Simulation summary

The O knock-on in hafnium oxide (HfO$_2$) (monoclinic baddeleyite structure, axes a < b < c, β = 99°, bonded to 3 Hf, 192-atom cell at 0 K, kicked about 3° off the line of one of its bonds, away from that neighbour, 33° from pointing at a bonded neighbour, 112° from the c axis, on a line that passes 1.0 Å from the O atom 2.3 Å ahead, one trajectory after a recoil of 29.7 eV) was studied in r2SCAN molecular dynamics, where its primary knock-on atom (PKA) kinetic energy E$_k$ at a simulation time of 312.86 fs equals 0.17 eV and its primary knock-on atom (PKA) kinetic energy E$_k$ at a simulation time of 470.36 fs equals 0.03 eV.

Within r2SCAN molecular dynamics, the O knock-on in aluminum oxide (Al$_2$O$_3$) (corundum structure, bonded to 4 Al, 190-atom cell at 0 K, kicked about 3° off the line of one of its bonds, towards that neighbour, 3° from pointing at a bonded neighbour, 120° from the c axis, on a line that passes 0.1 Å from the Al atom 1.9 Å ahead, one trajectory after a recoil of 42.8 eV) is found to have a primary knock-on atom (PKA) kinetic energy E$_k$ at a simulation time of 2.48 fs of 35.62 eV, a primary knock-on atom (PKA) kinetic energy E$_k$ at a simulation time of 4 fs of 16.18 eV, a primary knock-on atom (PKA) kinetic energy E$_k$ at a simulation time of 5.79 fs of 0.23 eV, a primary knock-on atom (PKA) kinetic energy E$_k$ at a simulation time of 8.87 fs of 4.87 eV, a primary knock-on atom (PKA) kinetic energy E$_k$ at a simulation time of 12.83 fs of 7.01 eV and a primary knock-on atom (PKA) kinetic energy E$_k$ at a simulation time of 18.31 fs of 8.19 eV.

The Ge knock-on in Ge (Fd$\bar{3}$m, no. 227) (bonded to 4 Ge, 144-atom cell at 0 K, kicked along [-1 -0.32 -0.49], 54° from pointing at a bonded neighbour, on a line that passes 0.6 Å from the Ge atom 4.7 Å ahead, one trajectory after a recoil of 14.3 eV) was studied in r2SCAN molecular dynamics, where its primary knock-on atom (PKA) kinetic energy E$_k$ at a simulation time of 6.68 fs equals 13.50 eV, its primary knock-on atom (PKA) kinetic energy E$_k$ at a simulation time of 8.56 fs equals 13.08 eV, its primary knock-on atom (PKA) kinetic energy E$_k$ at a simulation time of 12.41 fs equals 12.11 eV, its primary knock-on atom (PKA) kinetic energy E$_k$ at a simulation time of 18.49 fs equals 10.72 eV, its primary knock-on atom (PKA) kinetic energy E$_k$ at a simulation time of 27.13 fs equals 9.46 eV and its primary knock-on atom (PKA) kinetic energy E$_k$ at a simulation time of 41.17 fs equals 7.42 eV.

The N knock-on in Si$_3$N$_4$ (β-Si3N4 structure, off the threefold axes, bonded to 3 Si, 182-atom cell at 0 K, kicked about 3° off [0001], 34° from pointing at a bonded neighbour, on a line that passes 0.1 Å from the N atom 2.9 Å ahead, one trajectory after a recoil of 20.6 eV) was studied in r2SCAN molecular dynamics, where its primary knock-on atom (PKA) kinetic energy E$_k$ at a simulation time of 26.78 fs equals 0.17 eV, its primary knock-on atom (PKA) kinetic energy E$_k$ at a simulation time of 40.1 fs equals 0.74 eV, its primary knock-on atom (PKA) kinetic energy E$_k$ at a simulation time of 57.73 fs equals 1.02 eV, its primary knock-on atom (PKA) kinetic energy E$_k$ at a simulation time of 88.48 fs equals 0.28 eV, its primary knock-on atom (PKA) kinetic energy E$_k$ at a simulation time of 130.59 fs equals 0.59 eV and its primary knock-on atom (PKA) kinetic energy E$_k$ at a simulation time of 196.66 fs equals 0.08 eV.

Within r2SCAN molecular dynamics, the C knock-on in SiC (F$\bar{4}$3m, no. 216) (bonded to 4 Si, 184-atom cell at 0 K, kicked about 3° off [111], 68° from pointing at a bonded neighbour, on a line that passes 1.6 Å from the Si atom 3.2 Å ahead, one trajectory after a recoil of 20.6 eV) is found to have a primary knock-on atom (PKA) kinetic energy E$_k$ at a simulation time of 24.14 fs of 3.44 eV, a primary knock-on atom (PKA) kinetic energy E$_k$ at a simulation time of 36.26 fs of 2.44 eV, a primary knock-on atom (PKA) kinetic energy E$_k$ at a simulation time of 53.8 fs of 0.66 eV, a primary knock-on atom (PKA) kinetic energy E$_k$ at a simulation time of 81.77 fs of 0.54 eV, a primary knock-on atom (PKA) kinetic energy E$_k$ at a simulation time of 120.54 fs of 0.25 eV and a primary knock-on atom (PKA) kinetic energy E$_k$ at a simulation time of 182 fs of 0.46 eV.

The As knock-on in gallium arsenide (GaAs) (F$\bar{4}$3m, no. 216) (bonded to 4 Ga, 144-atom cell at 0 K, kicked along [-0.2 -1 -0.57], 29° from pointing at a bonded neighbour, on a line that passes 1.2 Å from the Ga atom 2.1 Å ahead, one trajectory after a recoil of 22.6 eV) was studied in r2SCAN molecular dynamics, where its primary knock-on atom (PKA) kinetic energy E$_k$ at a simulation time of 59.73 fs equals 3.06 eV, its primary knock-on atom (PKA) kinetic energy E$_k$ at a simulation time of 89.58 fs equals 0.03 eV, its primary knock-on atom (PKA) kinetic energy E$_k$ at a simulation time of 133.91 fs equals 0.02 eV, its primary knock-on atom (PKA) kinetic energy E$_k$ at a simulation time of 201.41 fs equals 0.28 eV, its primary knock-on atom (PKA) kinetic energy E$_k$ at a simulation time of 306.41 fs equals 0.23 eV and its primary knock-on atom (PKA) kinetic energy E$_k$ at a simulation time of 454.83 fs equals 0.03 eV.

The Ge knock-on in SiGe (F$\bar{4}$3m, no. 216) (bonded to 4 Si, 144-atom cell at 0 K, kicked along [-0.08 -1 -0.75], 33° from pointing at a bonded neighbour, on a line that passes 0.6 Å from the Ge atom 3.9 Å ahead, one trajectory after a recoil of 17.2 eV) was studied in r2SCAN molecular dynamics, where its primary knock-on atom (PKA) kinetic energy E$_k$ at a simulation time of 6.34 fs equals 15.95 eV, its primary knock-on atom (PKA) kinetic energy E$_k$ at a simulation time of 8.07 fs equals 15.16 eV, its primary knock-on atom (PKA) kinetic energy E$_k$ at a simulation time of 11.67 fs equals 13.08 eV, its primary knock-on atom (PKA) kinetic energy E$_k$ at a simulation time of 17.68 fs equals 9.87 eV, its primary knock-on atom (PKA) kinetic energy E$_k$ at a simulation time of 26.45 fs equals 7.76 eV and its primary knock-on atom (PKA) kinetic energy E$_k$ at a simulation time of 39.77 fs equals 5.05 eV.

The Al knock-on in aluminum nitride (AlN) (P6$_3$mc, no. 186) (wurtzite structure, bonded to 4 N, 192-atom cell at 0 K, kicked along [0.91 -0.22 -0.69 -1], 48° from pointing at a bonded neighbour, on a line that passes 0.9 Å from the N atom 4.3 Å ahead, one trajectory after a recoil of 42.8 eV) was studied in r2SCAN molecular dynamics, where its primary knock-on atom (PKA) kinetic energy E$_k$ at a simulation time of 35.96 fs equals 2.43 eV, its primary knock-on atom (PKA) kinetic energy E$_k$ at a simulation time of 55.82 fs equals 0.57 eV, its primary knock-on atom (PKA) kinetic energy E$_k$ at a simulation time of 81.74 fs equals 0.15 eV, its primary knock-on atom (PKA) kinetic energy E$_k$ at a simulation time of 121.57 fs equals 0.04 eV, its primary knock-on atom (PKA) kinetic energy E$_k$ at a simulation time of 182.83 fs equals 0.06 eV and its primary knock-on atom (PKA) kinetic energy E$_k$ at a simulation time of 270.62 fs equals 0.19 eV.

Within r2SCAN molecular dynamics, the O knock-on in SiO$_2$ (α-quartz structure, bonded to 2 Si, 180-atom cell at 0 K, kicked about 3° off the line of one of its bonds, away from that neighbour, 43° from pointing at a bonded neighbour, 109° from the c axis, on a line that passes 1.1 Å from the Si atom 1.2 Å ahead, one trajectory after a recoil of 18.8 eV) is found to have a primary knock-on atom (PKA) kinetic energy E$_k$ at a simulation time of 29.12 fs of 1.35 eV, a primary knock-on atom (PKA) kinetic energy E$_k$ at a simulation time of 41.32 fs of 0.35 eV, a primary knock-on atom (PKA) kinetic energy E$_k$ at a simulation time of 62.85 fs of 0.76 eV, a primary knock-on atom (PKA) kinetic energy E$_k$ at a simulation time of 94.82 fs of 0.08 eV, a primary knock-on atom (PKA) kinetic energy E$_k$ at a simulation time of 141.58 fs of 0.19 eV and a primary knock-on atom (PKA) kinetic energy E$_k$ at a simulation time of 211.02 fs of 0.01 eV.

The Si knock-on in Si (Fd$\bar{3}$m, no. 227) (bonded to 4 Si, 144-atom cell at 0 K, kicked along [1 0.28 0.54], 26° from pointing at a bonded neighbour, on a line that passes 1.0 Å from the Si atom 2.1 Å ahead, one trajectory after a recoil of 20.6 eV) was studied in r2SCAN molecular dynamics, where its primary knock-on atom (PKA) kinetic energy E$_k$ at a simulation time of 36.37 fs equals 3.53 eV, its primary knock-on atom (PKA) kinetic energy E$_k$ at a simulation time of 56.44 fs equals 0.13 eV and its primary knock-on atom (PKA) kinetic energy E$_k$ at a simulation time of 83.03 fs equals 0.16 eV.

A recoiling C atom in C (Fd-3m) (bonded to 4 C, 184-atom cell at 0 K, kicked along [-1 -0.48 0.9], 16° from pointing at a bonded neighbour, on a line that passes 0.4 Å from the C atom 1.5 Å ahead, one trajectory after a recoil of 56.3 eV) was studied in r2SCAN molecular dynamics, where its primary knock-on atom (PKA) kinetic energy E$_k$ at a simulation time of 2.25 fs equals 38.53 eV, its primary knock-on atom (PKA) kinetic energy E$_k$ at a simulation time of 3.45 fs equals 17.50 eV, its primary knock-on atom (PKA) kinetic energy E$_k$ at a simulation time of 4.99 fs equals 13.19 eV, its primary knock-on atom (PKA) kinetic energy E$_k$ at a simulation time of 7.17 fs equals 10.71 eV, its primary knock-on atom (PKA) kinetic energy E$_k$ at a simulation time of 10.65 fs equals 6.49 eV and its primary knock-on atom (PKA) kinetic energy E$_k$ at a simulation time of 16.53 fs equals 2.19 eV.

Within r2SCAN molecular dynamics, the O knock-on in magnesium oxide (MgO) (Fm$\bar{3}$m, no. 225) (bonded to 6 Mg, 184-atom cell at 0 K, kicked about 3° off [111], 53° from pointing at a bonded neighbour, on a line that passes 0.2 Å from the Mg atom 3.6 Å ahead, one trajectory after a recoil of 67.5 eV) is found to have a primary knock-on atom (PKA) kinetic energy E$_k$ at a simulation time of 28.15 fs of 1.65 eV, a primary knock-on atom (PKA) kinetic energy E$_k$ at a simulation time of 41.48 fs of 0.94 eV, a primary knock-on atom (PKA) kinetic energy E$_k$ at a simulation time of 63.78 fs of 0.05 eV, a primary knock-on atom (PKA) kinetic energy E$_k$ at a simulation time of 93.21 fs of 0.64 eV, a primary knock-on atom (PKA) kinetic energy E$_k$ at a simulation time of 138.66 fs of 0.00 eV and a primary knock-on atom (PKA) kinetic energy E$_k$ at a simulation time of 208.02 fs of 0.15 eV.

Within r2SCAN molecular dynamics, a recoiling S atom in MoS2 (2H polytype, bonded to 3 Mo, 150-atom cell at 0 K, at r2SCAN+rVV10's lattice, kicked about 3° off [000-1], 128° from pointing at a bonded neighbour, on a line that passes 0.2 Å from the Mo atom 4.7 Å ahead, one trajectory after a recoil of 8.29 eV) is found to have a primary knock-on atom (PKA) kinetic energy E$_k$ at a simulation time of 4.52 fs of 7.68 eV, a primary knock-on atom (PKA) kinetic energy E$_k$ at a simulation time of 6.17 fs of 7.26 eV, a primary knock-on atom (PKA) kinetic energy E$_k$ at a simulation time of 7.87 fs of 6.78 eV, a primary knock-on atom (PKA) kinetic energy E$_k$ at a simulation time of 11.47 fs of 5.74 eV, a primary knock-on atom (PKA) kinetic energy E$_k$ at a simulation time of 17.52 fs of 4.09 eV and a primary knock-on atom (PKA) kinetic energy E$_k$ at a simulation time of 27.79 fs of 1.96 eV.

Within r2SCAN molecular dynamics, the O knock-on in Si$_2$N$_2$O (sinoite structure, axes c < b < a, bonded to 2 Si, 200-atom cell at 0 K, kicked along [0.34 -0.12 -1], 70° from pointing at a bonded neighbour, on a line that passes 0.9 Å from the N atom 3.4 Å ahead, one trajectory after a recoil of 10.9 eV) is found to have a primary knock-on atom (PKA) kinetic energy E$_k$ at a simulation time of 2.94 fs of 10.04 eV, a primary knock-on atom (PKA) kinetic energy E$_k$ at a simulation time of 3.92 fs of 9.55 eV, a primary knock-on atom (PKA) kinetic energy E$_k$ at a simulation time of 5.91 fs of 8.53 eV, a primary knock-on atom (PKA) kinetic energy E$_k$ at a simulation time of 9.06 fs of 6.90 eV, a primary knock-on atom (PKA) kinetic energy E$_k$ at a simulation time of 12.5 fs of 5.08 eV and a primary knock-on atom (PKA) kinetic energy E$_k$ at a simulation time of 19.35 fs of 2.40 eV.